- V2WRe2 (R-3m, no. 166): PET-OMat-S (machine-learned potential) formation enthalpy -0.2 eV/atom